Relaxed structures from a DFT study of these cases:
- (ethylcyclopentadienyl)(pyrrolyl)ruthenium adsorbed on a full inhibitor layer of bis(dimethylamino)dimethylsilane (bound by SiMe2(NMe2)2 → SiC4H12N* + C2H6N*; 1.1 per nm²) on bare TiN(100)
- the reaction Ru(EtCp)(NC4H4) → C11H12NRu* + H* (by C-H scission, on the surface's metal atoms; Ru(EtCp)(NC4H4) = (ethylcyclopentadienyl)(pyrrolyl)ruthenium) at a full inhibitor layer of bis(dimethylamino)dimethylsilane (bound by SiMe2(NMe2)2 → SiC4H12N* + C2H6N*; 1.1 per nm²) on bare TiN(100)
- the reaction [C2H6N]* + Ru(EtCp)(NC4H4) → EtCp* + [C2H6N]Ru(NC4H4) (Ru(EtCp)(NC4H4) = (ethylcyclopentadienyl)(pyrrolyl)ruthenium) at a full inhibitor layer of bis(dimethylamino)dimethylsilane (bound by SiMe2(NMe2)2 → SiC4H12N* + C2H6N*; 1.1 per nm²) on bare TiN(100)
- (ethylcyclopentadienyl)(pyrrolyl)ruthenium adsorbed on a full inhibitor layer of bis(dimethylamino)dimethylsilane (bound by SiMe2(NMe2)2 → SiC4H12N* + C2H6N*; 1.1 per nm²), less one molecule per cell, on bare TiN(100)
- the reaction Ru(EtCp)(NC4H4) → C11H12NRu* + H* (by C-H scission, on the surface's metal atoms; Ru(EtCp)(NC4H4) = (ethylcyclopentadienyl)(pyrrolyl)ruthenium) at a full inhibitor layer of bis(dimethylamino)dimethylsilane (bound by SiMe2(NMe2)2 → SiC4H12N* + C2H6N*; 1.1 per nm²), less one molecule per cell, on bare TiN(100)

They can include metastable forms and reference structures, such as a clean host or a free molecule. Learned potentials proposed many of the starting structures, and made any amorphous part.

A slab (C23H49N85RuSi2Ti80), relaxed in r2SCAN+rVV10 with the first 80 atoms held:
240
Lattice="13.3585 0 0 0 13.3585 0 0 0 27.5" pbc="T T F"
N 0 0 6
N 6.679 0 6
Ti 4.676 0.668 6
Ti 11.355 0.668 6
N 2.672 1.336 6
N 9.351 1.336 6
Ti 0.668 2.004 6
Ti 7.347 2.004 6
N 5.343 2.672 6
N 12.023 2.672 6
Ti 3.34 3.34 6
Ti 10.019 3.34 6
N 1.336 4.008 6
N 8.015 4.008 6
Ti 6.011 4.676 6
Ti 12.691 4.676 6
N 4.008 5.343 6
N 10.687 5.343 6
Ti 2.004 6.011 6
Ti 8.683 6.011 6
N 0 6.679 6
N 6.679 6.679 6
Ti 4.676 7.347 6
Ti 11.355 7.347 6
N 2.672 8.015 6
N 9.351 8.015 6
Ti 0.668 8.683 6
Ti 7.347 8.683 6
N 5.343 9.351 6
N 12.023 9.351 6
Ti 3.34 10.019 6
Ti 10.019 10.019 6
N 1.336 10.687 6
N 8.015 10.687 6
Ti 6.011 11.355 6
Ti 12.691 11.355 6
N 4.008 12.023 6
N 10.687 12.023 6
Ti 2.004 12.691 6
Ti 8.683 12.691 6
Ti 0 0 8.112
Ti 6.679 0 8.112
N 4.676 0.668 8.112
N 11.355 0.668 8.112
Ti 2.672 1.336 8.112
Ti 9.351 1.336 8.112
N 0.668 2.004 8.112
N 7.347 2.004 8.112
Ti 5.343 2.672 8.112
Ti 12.023 2.672 8.112
N 3.34 3.34 8.112
N 10.019 3.34 8.112
Ti 1.336 4.008 8.112
Ti 8.015 4.008 8.112
N 6.011 4.676 8.112
N 12.691 4.676 8.112
Ti 4.008 5.343 8.112
Ti 10.687 5.343 8.112
N 2.004 6.011 8.112
N 8.683 6.011 8.112
Ti 0 6.679 8.112
Ti 6.679 6.679 8.112
N 4.676 7.347 8.112
N 11.355 7.347 8.112
Ti 2.672 8.015 8.112
Ti 9.351 8.015 8.112
N 0.668 8.683 8.112
N 7.347 8.683 8.112
Ti 5.343 9.351 8.112
Ti 12.023 9.351 8.112
N 3.34 10.019 8.112
N 10.019 10.019 8.112
Ti 1.336 10.687 8.112
Ti 8.015 10.687 8.112
N 6.011 11.355 8.112
N 12.691 11.355 8.112
Ti 4.008 12.023 8.112
Ti 10.687 12.023 8.112
N 2.004 12.691 8.112
N 8.683 12.691 8.112
Ti 4.696 0.668 10.2
Ti 11.403 0.662 10.206
N 9.366 1.337 10.232
Ti 0.676 1.992 10.233
Ti 7.332 1.989 10.224
N 5.337 2.67 10.241
N 12.032 2.673 10.24
Ti 3.335 3.353 10.244
Ti 10.029 3.356 10.225
N 8.007 4.009 10.231
Ti 5.974 4.677 10.237
Ti 12.697 4.68 10.244
N 10.693 5.341 10.237
Ti 2.034 6.024 10.216
Ti 8.705 6.018 10.232
N 0.005 6.679 10.237
N 6.668 6.675 10.236
Ti 4.642 7.354 10.22
N 2.666 8.021 10.229
N 9.333 8.019 10.214
Ti 0.687 8.675 10.211
Ti 7.305 8.686 10.21
N 12.029 9.357 10.23
Ti 3.372 9.992 10.223
Ti 10.017 10.003 10.217
N 1.349 10.687 10.239
N 8.015 10.683 10.224
Ti 6.007 11.348 10.223
Ti 12.706 11.382 10.207
N 10.686 12.024 10.233
Ti 1.98 12.706 10.22
Ti 8.666 12.698 10.217
N 6.676 13.351 10.229
N 0.009 0.005 10.256
N 2.685 1.338 10.256
N 1.338 4.011 10.266
N 4.004 5.345 10.259
Ti 11.339 7.334 10.255
N 5.337 9.348 10.258
N 4.004 12.023 10.253
Ti 9.372 1.36 12.211
Ti 12.058 2.658 12.231
Ti 8.022 4.006 12.208
Ti 6.653 6.64 12.223
Ti 0.076 6.668 12.22
Ti 9.258 8.06 12.214
Ti 12.049 9.441 12.201
Ti 1.331 10.692 12.223
Ti 8.018 10.683 12.206
Ti 3.992 11.945 12.229
Ti 10.67 12.031 12.215
N 11.355 0.668 12.346
Ti 2.593 1.355 12.251
Ti 5.375 2.774 12.252
N 3.353 3.31 12.333
Ti 10.654 5.228 12.308
N 1.981 6.046 12.287
N 4.661 7.327 12.317
N 0.64 8.701 12.327
N 7.341 8.677 12.333
N 6.013 11.346 12.337
Ti 6.818 13.308 12.289
N 0.68 2.013 12.38
N 7.362 2 12.353
N 10.022 3.315 12.402
Ti 1.335 4.042 12.377
N 6.01 4.684 12.399
N 12.693 4.686 12.38
Ti 3.937 5.384 12.441
N 8.671 6.015 12.362
Ti 2.657 8.059 12.421
N 3.341 10.035 12.38
N 10.022 10.023 12.368
N 12.689 11.345 12.359
N 2.027 12.686 12.36
N 8.72 12.682 12.374
Ti 13.355 13.327 12.534
N 11.337 7.368 12.595
Ti 5.377 9.32 12.555
N 4.697 0.647 12.751
H 2.429 8.028 14.168
Si 11.041 7.254 14.298
Si 5.172 0.742 14.421
H 8.631 8.332 14.436
H 4.921 3.233 14.549
H 6.801 7.398 14.464
N 5.427 9.002 14.507
N 13.34 13.285 14.516
N 1.936 4.441 14.555
C 3.219 5.009 14.576
N 6.747 13.256 14.619
H 8.103 1.53 14.714
H 6.617 2.773 14.722
N 10.698 5.535 14.652
H 12.437 1.788 14.786
H 8.599 5.729 14.819
H 5.872 11.34 14.801
H 1.117 11.537 14.769
H 12.745 5.015 14.902
H 12.707 8.919 14.936
H 7.62 11.363 14.943
C 5.597 2.475 14.95
C 5.949 7.773 15.049
C 9.593 8.273 14.958
H 3.88 10.332 15.02
H 9.241 4.106 15.137
H 5.173 6.991 15.083
H 9.938 9.301 15.094
H 8.778 13.305 15.112
C 7.897 0.588 15.219
H 11.585 3.72 15.226
H 0.072 7.338 15.16
C 12.49 7.891 15.249
C 6.7 11.911 15.196
C 12.532 0.822 15.293
C 11.771 4.794 15.333
C 9.419 5.18 15.277
C 0.321 12.108 15.265
H 3.571 12.375 15.29
H 12.821 11.42 15.402
C 3.863 0.037 15.548
H 11.504 0.446 15.463
H 2.957 0.65 15.476
C 4.468 9.52 15.453
C 1.769 3.647 15.681
H 3.755 8.739 15.74
H 0.877 3.051 15.815
C 3.824 4.584 15.805
H 9.351 7.86 15.944
H 5.466 2.542 16.033
H 1.743 9.112 16.007
H 4.829 4.832 16.114
H 6.336 7.908 16.075
H 7.745 0.785 16.288
H 12.971 1.014 16.287
H 12.222 7.935 16.306
H 6.631 11.954 16.291
H 0.693 12.363 16.27
H 11.798 5.028 16.405
H 9.43 5.379 16.358
H 4.964 9.895 16.365
C 2.957 3.644 16.458
H 4.19 0.035 16.592
Ru 2.15 5.578 16.666
C 1.451 9.043 17.06
H 0.383 9.264 17.1
H 3.146 3.057 17.347
H 2.028 11.088 17.502
C 1.679 7.653 17.578
H 12.985 6.788 17.802
C 0.69 6.688 17.948
H 3.895 7.616 17.854
H 3.272 9.905 17.893
C 2.197 10.084 17.896
C 2.939 7.134 17.994
C 1.322 5.607 18.63
C 2.729 5.887 18.662
H 1.86 10.063 18.935
H 0.831 4.751 19.068
H 3.493 5.272 19.117

A slab (C12H36N84Si2Ti80), relaxed in r2SCAN+rVV10 with the first 80 atoms held:
214
Lattice="13.3585 0 0 0 13.3585 0 0 0 25" pbc="T T F"
N 0 0 6
N 6.679 0 6
Ti 4.676 0.668 6
Ti 11.355 0.668 6
N 2.672 1.336 6
N 9.351 1.336 6
Ti 0.668 2.004 6
Ti 7.347 2.004 6
N 5.343 2.672 6
N 12.023 2.672 6
Ti 3.34 3.34 6
Ti 10.019 3.34 6
N 1.336 4.008 6
N 8.015 4.008 6
Ti 6.011 4.676 6
Ti 12.691 4.676 6
N 4.008 5.343 6
N 10.687 5.343 6
Ti 2.004 6.011 6
Ti 8.683 6.011 6
N 0 6.679 6
N 6.679 6.679 6
Ti 4.676 7.347 6
Ti 11.355 7.347 6
N 2.672 8.015 6
N 9.351 8.015 6
Ti 0.668 8.683 6
Ti 7.347 8.683 6
N 5.343 9.351 6
N 12.023 9.351 6
Ti 3.34 10.019 6
Ti 10.019 10.019 6
N 1.336 10.687 6
N 8.015 10.687 6
Ti 6.011 11.355 6
Ti 12.691 11.355 6
N 4.008 12.023 6
N 10.687 12.023 6
Ti 2.004 12.691 6
Ti 8.683 12.691 6
Ti 0 0 8.112
Ti 6.679 0 8.112
N 4.676 0.668 8.112
N 11.355 0.668 8.112
Ti 2.672 1.336 8.112
Ti 9.351 1.336 8.112
N 0.668 2.004 8.112
N 7.347 2.004 8.112
Ti 5.343 2.672 8.112
Ti 12.023 2.672 8.112
N 3.34 3.34 8.112
N 10.019 3.34 8.112
Ti 1.336 4.008 8.112
Ti 8.015 4.008 8.112
N 6.011 4.676 8.112
N 12.691 4.676 8.112
Ti 4.008 5.343 8.112
Ti 10.687 5.343 8.112
N 2.004 6.011 8.112
N 8.683 6.011 8.112
Ti 0 6.679 8.112
Ti 6.679 6.679 8.112
N 4.676 7.347 8.112
N 11.355 7.347 8.112
Ti 2.672 8.015 8.112
Ti 9.351 8.015 8.112
N 0.668 8.683 8.112
N 7.347 8.683 8.112
Ti 5.343 9.351 8.112
Ti 12.023 9.351 8.112
N 3.34 10.019 8.112
N 10.019 10.019 8.112
Ti 1.336 10.687 8.112
Ti 8.015 10.687 8.112
N 6.011 11.355 8.112
N 12.691 11.355 8.112
Ti 4.008 12.023 8.112
Ti 10.687 12.023 8.112
N 2.004 12.691 8.112
N 8.683 12.691 8.112
Ti 4.692 0.659 10.227
Ti 11.388 0.658 10.207
N 2.677 1.333 10.238
N 9.36 1.338 10.237
Ti 0.659 1.973 10.215
Ti 7.33 1.99 10.228
N 5.341 2.669 10.234
N 12.023 2.673 10.235
Ti 3.345 3.327 10.219
Ti 10.023 3.356 10.229
N 1.331 4.002 10.239
N 8.013 4.008 10.232
Ti 6.007 4.672 10.218
Ti 12.671 4.695 10.238
N 4.006 5.35 10.236
N 10.687 5.345 10.24
Ti 2 6.018 10.223
Ti 8.712 6.018 10.23
N -0.001 6.679 10.233
N 6.681 6.68 10.237
Ti 11.355 7.333 10.212
Ti 4.678 7.372 10.199
N 2.671 8.02 10.23
N 9.344 8.019 10.237
Ti 0.656 8.674 10.223
Ti 7.316 8.697 10.225
N 12.025 9.358 10.238
Ti 3.379 10.014 10.224
Ti 10.026 10.009 10.22
N 1.344 10.683 10.235
N 8.018 10.687 10.235
Ti 6.008 11.353 10.23
Ti 12.7 11.386 10.208
N 4.003 12.025 10.239
N 10.682 12.026 10.238
Ti 1.983 12.703 10.213
Ti 8.662 12.699 10.226
N 6.678 13.354 10.239
N 0.002 0 10.253
N 5.345 9.354 10.256
Ti 2.583 1.366 12.224
Ti 9.363 1.365 12.22
Ti 12.049 2.655 12.224
Ti 5.36 2.767 12.23
Ti 1.344 4.012 12.216
Ti 8.009 4.008 12.216
Ti 3.981 5.351 12.223
Ti 0.1 6.657 12.238
Ti 6.669 6.655 12.222
Ti 2.682 8.036 12.223
Ti 9.271 8.056 12.224
Ti 12.046 9.437 12.217
Ti 1.329 10.685 12.211
Ti 8.017 10.685 12.223
Ti 3.979 11.932 12.23
Ti 10.666 12.035 12.224
N 11.348 0.671 12.348
Ti 10.639 5.231 12.316
N 4.67 7.325 12.318
N 6.011 11.362 12.348
N 2.017 12.681 12.336
Ti 6.803 13.34 12.309
N 0.668 2.011 12.371
N 7.344 2.013 12.369
N 3.335 3.337 12.383
N 10.019 3.32 12.404
N 6.004 4.685 12.399
N 12.698 4.678 12.379
N 2.013 6.017 12.397
N 8.676 6.021 12.37
N 0.665 8.691 12.381
N 7.351 8.679 12.387
N 3.332 10.02 12.359
N 10.022 10.021 12.384
N 12.683 11.345 12.36
N 8.707 12.694 12.393
Ti 5.358 9.333 12.511
Ti 0.001 13.327 12.526
N 4.657 0.677 12.671
N 11.362 7.374 12.696
Si 4.898 0.536 14.383
Si 11.36 7.101 14.4
N 5.199 9.152 14.517
N 0.01 13.288 14.517
N 6.602 0.043 14.647
H 3.101 9.073 14.619
N 10.693 5.457 14.671
H 0.491 6.532 14.697
H 3.898 11.581 14.73
H 12.877 1.936 14.789
H 0.812 11.366 14.788
H 7.36 2.009 14.861
H 5.154 3.023 14.858
H 12.553 4.471 14.858
H 8.68 6.092 14.875
H 9.264 8.395 14.947
H 6.17 11.33 14.853
H 3.916 7.534 15.022
H 7.247 9.163 14.963
H 7.88 11.782 15.05
H 8.55 0.715 15.066
H 11.127 3.461 15.142
H 8.95 4.359 15.092
C 3.986 8.641 15.103
C 3.792 12.593 15.149
H 2.742 12.89 15.064
C 13.076 7.157 15.166
H 6.459 7.595 15.238
H 0.093 8.184 15.159
C 7.512 1.012 15.269
C 12.732 0.967 15.28
C 4.615 2.162 15.275
H 3.553 2.421 15.252
C 11.56 4.454 15.302
C 9.365 5.356 15.289
C 10.29 8.328 15.325
C 6.319 8.699 15.301
H 10.717 9.332 15.252
C 0.116 12.068 15.268
C 6.844 12.084 15.256
H 11.64 0.814 15.397
H 12.509 11.533 15.369
H 13.015 6.824 16.207
H 3.913 8.88 16.177
H 4.038 12.485 16.211
H 13.156 1.05 16.295
H 4.923 2.075 16.322
H 6.724 12.126 16.347
H 0.494 12.247 16.288
H 7.38 1.038 16.359
H 11.643 4.615 16.385
H 9.423 5.484 16.379
H 10.222 8.059 16.384
H 6.189 8.931 16.372

A slab (C23H49N85RuSi2Ti80), relaxed in r2SCAN+rVV10 with the first 80 atoms held:
240
Lattice="13.3585 0 0 0 13.3585 0 0 0 27.5" pbc="T T F"
N 0 0 6
N 6.679 0 6
Ti 4.676 0.668 6
Ti 11.355 0.668 6
N 2.672 1.336 6
N 9.351 1.336 6
Ti 0.668 2.004 6
Ti 7.347 2.004 6
N 5.343 2.672 6
N 12.023 2.672 6
Ti 3.34 3.34 6
Ti 10.019 3.34 6
N 1.336 4.008 6
N 8.015 4.008 6
Ti 6.011 4.676 6
Ti 12.691 4.676 6
N 4.008 5.343 6
N 10.687 5.343 6
Ti 2.004 6.011 6
Ti 8.683 6.011 6
N 0 6.679 6
N 6.679 6.679 6
Ti 4.676 7.347 6
Ti 11.355 7.347 6
N 2.672 8.015 6
N 9.351 8.015 6
Ti 0.668 8.683 6
Ti 7.347 8.683 6
N 5.343 9.351 6
N 12.023 9.351 6
Ti 3.34 10.019 6
Ti 10.019 10.019 6
N 1.336 10.687 6
N 8.015 10.687 6
Ti 6.011 11.355 6
Ti 12.691 11.355 6
N 4.008 12.023 6
N 10.687 12.023 6
Ti 2.004 12.691 6
Ti 8.683 12.691 6
Ti 0 0 8.112
Ti 6.679 0 8.112
N 4.676 0.668 8.112
N 11.355 0.668 8.112
Ti 2.672 1.336 8.112
Ti 9.351 1.336 8.112
N 0.668 2.004 8.112
N 7.347 2.004 8.112
Ti 5.343 2.672 8.112
Ti 12.023 2.672 8.112
N 3.34 3.34 8.112
N 10.019 3.34 8.112
Ti 1.336 4.008 8.112
Ti 8.015 4.008 8.112
N 6.011 4.676 8.112
N 12.691 4.676 8.112
Ti 4.008 5.343 8.112
Ti 10.687 5.343 8.112
N 2.004 6.011 8.112
N 8.683 6.011 8.112
Ti 0 6.679 8.112
Ti 6.679 6.679 8.112
N 4.676 7.347 8.112
N 11.355 7.347 8.112
Ti 2.672 8.015 8.112
Ti 9.351 8.015 8.112
N 0.668 8.683 8.112
N 7.347 8.683 8.112
Ti 5.343 9.351 8.112
Ti 12.023 9.351 8.112
N 3.34 10.019 8.112
N 10.019 10.019 8.112
Ti 1.336 10.687 8.112
Ti 8.015 10.687 8.112
N 6.011 11.355 8.112
N 12.691 11.355 8.112
Ti 4.008 12.023 8.112
Ti 10.687 12.023 8.112
N 2.004 12.691 8.112
N 8.683 12.691 8.112
Ti 4.692 0.666 10.126
Ti 11.35 7.333 10.116
Ti 11.399 0.654 10.213
N 9.368 1.344 10.231
Ti 0.674 1.989 10.227
Ti 7.333 1.984 10.212
N 5.337 2.661 10.237
N 12.029 2.676 10.248
Ti 3.329 3.33 10.226
Ti 10.035 3.367 10.234
N 8.016 4.011 10.215
Ti 5.999 4.664 10.207
Ti 1.993 5.996 10.22
Ti 8.715 6.037 10.203
N 6.677 6.681 10.228
Ti 4.666 7.375 10.212
N 2.664 8.016 10.243
N 9.349 8.02 10.232
Ti 0.654 8.659 10.243
Ti 7.318 8.7 10.225
Ti 3.378 10.02 10.234
Ti 10.032 9.992 10.224
N 1.344 10.679 10.243
N 8.02 10.689 10.231
Ti 6.004 11.36 10.226
Ti 12.699 11.362 10.209
N 10.684 12.017 10.236
Ti 1.978 12.709 10.237
Ti 8.665 12.702 10.218
N 6.672 13.357 10.238
N 2.686 1.328 10.261
N 1.329 4.003 10.275
Ti 12.687 4.696 10.251
N 3.998 5.346 10.264
N 10.693 5.357 10.267
N 13.35 6.675 10.289
N 12.025 9.344 10.25
N 5.346 9.362 10.262
N 4.004 12.038 10.26
N 0.005 13.351 10.261
Ti 9.375 1.369 12.209
Ti 5.387 2.746 12.246
Ti 12.059 2.668 12.24
Ti 8.007 4.015 12.182
Ti 6.666 6.668 12.199
Ti 9.297 8.061 12.25
Ti 1.322 10.679 12.227
Ti 8.024 10.688 12.213
Ti 10.665 12.009 12.219
Ti 2.601 1.353 12.275
N 0.669 1.985 12.323
N 7.364 2.014 12.332
N 3.368 3.302 12.321
Ti 4.018 5.32 12.298
N 1.99 6.025 12.276
N 8.661 6.031 12.29
Ti 0.016 6.657 12.341
N 4.688 7.349 12.313
Ti 2.688 8.062 12.259
Ti 12.038 9.369 12.263
N 12.672 11.302 12.316
N 6.023 11.386 12.326
Ti 3.995 11.975 12.257
Ti 6.812 13.348 12.313
N 11.358 0.665 12.361
N 10.013 3.334 12.39
Ti 1.356 4.031 12.45
N 6.007 4.688 12.38
N 12.657 4.667 12.372
Ti 10.594 5.272 12.362
N 0.662 8.684 12.391
N 7.358 8.684 12.384
N 3.349 10.04 12.369
N 10.024 10.019 12.376
N 2.012 12.69 12.378
N 8.714 12.697 12.363
Ti 13.338 13.308 12.54
Ti 5.382 9.375 12.569
N 4.681 0.664 12.97
N 11.359 7.333 13.111
Ru 2.145 5.783 14.311
H 3.216 8.595 14.328
H 6.315 3.234 14.461
H 8.724 8.675 14.489
N 13.213 12.978 14.501
N 6.922 0.148 14.629
Si 5.266 0.878 14.582
N 1.391 3.807 14.602
N 5.304 9.506 14.57
H 1.545 11.746 14.627
H 7.993 1.976 14.72
H 3.028 2.441 14.697
H 8.03 6.46 14.653
Si 10.783 7.093 14.718
H 3.742 10.91 14.718
H 6.405 11.456 14.737
H 7.961 4.702 14.808
N 9.922 5.497 14.765
H 8.976 0.502 14.859
H 11.509 0.767 14.917
C 2.916 7.718 14.888
C 5.572 2.685 15.044
H 11.278 3.886 15.004
H 6.77 8.061 14.96
H -0.001 10.915 14.98
H 8.122 11.82 14.95
C 8.024 0.973 15.138
C 2.045 2.672 15.064
H 4.67 3.298 15.065
H 12.895 4.661 15.062
C 8.506 5.604 15.124
H 4.877 6.654 15.077
C 0.559 11.872 15.088
H 11.261 12.369 15.084
C 0.174 3.821 15.248
C 9.554 8.446 15.164
C 7.103 12.16 15.183
C 11.994 13.201 15.229
H 10.127 9.373 15.265
C 3.843 6.727 15.366
C 4.406 10.318 15.356
H 9.657 3.574 15.546
C 10.437 4.339 15.51
H 0.815 8.187 15.465
C 6.201 8.834 15.477
C 1.676 7.551 15.581
H 3.395 12.94 15.668
H 6.927 9.527 15.938
C 4.209 0.232 15.988
C 1.253 2.002 15.964
H 3.763 9.711 16.015
H 4.942 11.005 16.02
C 0.053 2.748 16.094
H 5.96 2.664 16.068
H 9.098 8.222 16.133
H 8.005 1.043 16.234
H 8.376 5.689 16.213
H 12.707 6.374 16.164
C 11.897 7.095 16.209
H 0.724 12.01 16.169
C 3.17 5.927 16.324
H 5.657 8.356 16.307
H 7 12.152 16.277
H 12.175 13.255 16.315
H 1.479 1.062 16.44
C 1.826 6.431 16.434
H 12.32 8.084 16.392
H 3.764 1.087 16.5
H 10.719 4.581 16.543
H 5.814 5.061 16.531
H 12.566 2.514 16.724
H 4.809 13.048 16.722
H 3.579 3.874 16.808
H 1.084 6.014 17.098
H 11.269 6.85 17.073
C 3.76 4.873 17.214
C 5.249 5.09 17.465
H 5.427 6.062 17.931
H 5.652 4.317 18.122
H 3.221 4.899 18.166

A slab (C17H31N83RuSiTi80), relaxed in r2SCAN+rVV10 with the first 80 atoms held:
213
Lattice="13.3585 0 0 0 13.3585 0 0 0 25" pbc="T T F"
N 0 0 6
N 6.679 0 6
Ti 4.676 0.668 6
Ti 11.355 0.668 6
N 2.672 1.336 6
N 9.351 1.336 6
Ti 0.668 2.004 6
Ti 7.347 2.004 6
N 5.343 2.672 6
N 12.023 2.672 6
Ti 3.34 3.34 6
Ti 10.019 3.34 6
N 1.336 4.008 6
N 8.015 4.008 6
Ti 6.011 4.676 6
Ti 12.691 4.676 6
N 4.008 5.343 6
N 10.687 5.343 6
Ti 2.004 6.011 6
Ti 8.683 6.011 6
N 0 6.679 6
N 6.679 6.679 6
Ti 4.676 7.347 6
Ti 11.355 7.347 6
N 2.672 8.015 6
N 9.351 8.015 6
Ti 0.668 8.683 6
Ti 7.347 8.683 6
N 5.343 9.351 6
N 12.023 9.351 6
Ti 3.34 10.019 6
Ti 10.019 10.019 6
N 1.336 10.687 6
N 8.015 10.687 6
Ti 6.011 11.355 6
Ti 12.691 11.355 6
N 4.008 12.023 6
N 10.687 12.023 6
Ti 2.004 12.691 6
Ti 8.683 12.691 6
Ti 0 0 8.112
Ti 6.679 0 8.112
N 4.676 0.668 8.112
N 11.355 0.668 8.112
Ti 2.672 1.336 8.112
Ti 9.351 1.336 8.112
N 0.668 2.004 8.112
N 7.347 2.004 8.112
Ti 5.343 2.672 8.112
Ti 12.023 2.672 8.112
N 3.34 3.34 8.112
N 10.019 3.34 8.112
Ti 1.336 4.008 8.112
Ti 8.015 4.008 8.112
N 6.011 4.676 8.112
N 12.691 4.676 8.112
Ti 4.008 5.343 8.112
Ti 10.687 5.343 8.112
N 2.004 6.011 8.112
N 8.683 6.011 8.112
Ti 0 6.679 8.112
Ti 6.679 6.679 8.112
N 4.676 7.347 8.112
N 11.355 7.347 8.112
Ti 2.672 8.015 8.112
Ti 9.351 8.015 8.112
N 0.668 8.683 8.112
N 7.347 8.683 8.112
Ti 5.343 9.351 8.112
Ti 12.023 9.351 8.112
N 3.34 10.019 8.112
N 10.019 10.019 8.112
Ti 1.336 10.687 8.112
Ti 8.015 10.687 8.112
N 6.011 11.355 8.112
N 12.691 11.355 8.112
Ti 4.008 12.023 8.112
Ti 10.687 12.023 8.112
N 2.004 12.691 8.112
N 8.683 12.691 8.112
N -0.001 0 10.238
Ti 4.697 0.661 10.215
Ti 11.357 0.673 10.197
N 2.673 1.333 10.237
N 9.353 1.339 10.237
Ti 0.655 2.017 10.216
Ti 7.339 1.99 10.236
N 5.345 2.669 10.234
N 12.021 2.671 10.248
Ti 3.345 3.33 10.213
Ti 10.039 3.345 10.221
N 8.02 4.009 10.237
Ti 6.007 4.671 10.223
Ti 12.687 4.671 10.246
N 4.005 5.354 10.236
Ti 1.993 6.01 10.219
Ti 8.686 6.02 10.206
N 6.679 6.68 10.236
Ti 11.366 7.335 10.228
Ti 4.686 7.374 10.206
N 2.672 8.017 10.233
N 9.345 8.018 10.241
Ti 0.666 8.686 10.215
Ti 7.311 8.698 10.221
N 12.021 9.351 10.235
Ti 3.375 10.017 10.227
Ti 10.019 10.014 10.216
N 1.34 10.685 10.236
N 8.015 10.686 10.24
Ti 6.004 11.353 10.246
Ti 12.687 11.358 10.214
N 4.01 12.026 10.236
N 10.681 12.025 10.238
Ti 2.009 12.689 10.23
Ti 8.66 12.697 10.239
N 6.678 13.353 10.248
N 1.335 4.012 10.261
N 10.689 5.344 10.267
N 0.002 6.676 10.262
N 5.345 9.355 10.261
Ti 2.593 1.358 12.213
Ti 9.373 1.357 12.235
Ti 5.362 2.767 12.232
Ti 8.022 4.01 12.221
Ti 3.997 5.352 12.22
Ti 6.678 6.668 12.227
Ti 2.681 8.024 12.223
Ti 9.354 8.015 12.226
Ti 12.015 9.363 12.224
Ti 1.309 10.692 12.221
Ti 8.018 10.671 12.23
Ti 3.97 11.933 12.239
Ti 10.678 12.027 12.231
Ti 13.347 13.345 12.241
N 11.357 0.661 12.326
N 0.684 1.996 12.32
Ti 12.025 2.624 12.349
N 10.008 3.343 12.347
Ti 1.37 4.019 12.305
N 12.689 4.675 12.273
Ti 10.659 5.343 12.31
Ti 0.011 6.713 12.307
N 4.671 7.327 12.325
Ti 6.805 13.348 12.324
N 7.351 2.017 12.374
N 3.336 3.344 12.392
N 6.012 4.684 12.403
N 2.024 6.029 12.356
N 8.688 6.015 12.39
N 11.347 7.364 12.362
N 0.663 8.69 12.382
N 7.354 8.678 12.366
N 3.329 10.02 12.368
N 10.018 10.013 12.389
N 6.012 11.358 12.354
N 12.682 11.355 12.385
N 1.997 12.693 12.385
N 8.706 12.686 12.405
Ti 5.355 9.328 12.535
N 4.651 0.679 12.68
Ru 12.788 4.721 14.311
Si 4.86 0.513 14.393
N 5.248 9.14 14.525
N 12.123 2.649 14.558
H 0.29 7.608 14.642
N 6.57 0.06 14.655
H 3.151 9.09 14.666
H 3.926 11.514 14.703
H 0.689 1.744 14.771
H 7.249 2.056 14.883
H 5.054 2.984 14.929
H 10.048 2.98 14.937
H 10.938 7.811 14.888
H 7.315 9.105 14.918
H 6.211 11.334 14.865
C 13.004 1.681 15.029
H 8.484 0.811 15.075
C 10.893 2.336 15.123
C 0.068 6.653 15.11
H 3.957 7.551 15.086
C 4.038 8.657 15.143
H 7.902 11.848 15.072
C 3.8 12.516 15.139
H 2.74 12.776 15.094
H 3.446 2.361 15.244
H 2.081 5.651 15.188
H 9.481 5.773 15.161
C 7.441 1.063 15.283
C 4.509 2.111 15.309
H 6.481 7.59 15.297
C 6.38 8.697 15.305
C 6.855 12.112 15.271
C 1.041 5.655 15.48
C 12.349 0.781 15.835
C 12.174 6.33 15.756
C 10.967 7.21 15.803
C 10.994 1.202 15.897
C 9.649 6.47 15.987
H 8.811 7.17 16.015
H 3.988 8.918 16.212
H 4.081 12.398 16.192
C 0.384 4.695 16.288
H 12.791 13.288 16.33
H 7.305 1.078 16.373
H 4.772 2.007 16.366
C 12.373 5.106 16.444
H 6.284 8.99 16.363
H 6.726 12.154 16.361
H 10.201 0.734 16.459
H 11.099 7.921 16.63
H 0.82 3.799 16.702
H 9.636 5.901 16.918
H 11.622 4.556 16.99
